DFT results

We ran PBEsol ΔSCF on r2SCAN+rVV10 geometries on a surface Ni atom (bonded to 6 Si, and to N of the adsorbate; 1.7 Å below the adsorbate-free surface's top heavy atom) beside adsorbed atomic N on clean NiSi(010) (Pnma setting, b the shortest axis) (0.89 nm⁻² coverage) (remark: its lab check passed, but had no case like this; the thin slab distorts; the surface is metastable, as it has a lower form) and found that its Ni 2p3/2 BE shift from the substrate signal is -0.39 eV.